DFT results

Crystal; Symmetry; Functional; a-axis length [Å]; Unit-cell parameter c [Å]
SrAg3Ga2; #191; r²SCAN; 5.789; 4.311